Computed values

| Crystal | Symmetry | Case | Theory | Remark | Result |
|---|---|---|---|---|---|
| Sc2GaN3 | C2/m | -3% uniaxial strain along [100] | GLLB-SC | doubtful | CBM effective mass 0.44 m_e |
| ScInN2 | #12 | +3% biaxial strain parallel to (001) | DFT-PBEsol | - | hole effective mass (harmonic mean over directions) 0.559 m_e; average of the two in-plane principal stresses (tension taken as positive) 8.607 GPa |
| NiPd2Zn | P4/mmm | - | DFT-PBEsol | - | density of electronic states g(E) within roughly 0.2 eV on either side of the Fermi level 0.794 states/eV per atom; mean Fermi speed 2.771 10⁵ m/s; VRH shear modulus G 47.94 GPa; aggregate Young's modulus Y (VRH) 132.4 GPa; C11 308.1 GPa; C12 70.66 GPa |
| Pb2HfZrO6 | R3m | - | MACE-MPA-0 (machine-learned potential) | without LO-TO splitting | highest phonon wavenumber at q = 0 (without LO–TO splitting) 755 cm-1 |